r2SCAN meta-GGA predicts that LiGdW2O8 (P2/c) has an O 2p orbital occupancy per atom of 4.8 and an occupied O 2p band centre relative to the VBM of -2.12 eV.